DFT results

W(110) at a terrace loading of 3.5 O/nm², etch step *WO2 + *O → WO3(g) (the W is an adatom, and takes O from the terrace), 1.13 nm² surface cell by r2SCAN+rVV10 → zero-point correction to the activation barrier -0.03 eV, zero-point correction to the reaction energy (to the separated products) -0.02 eV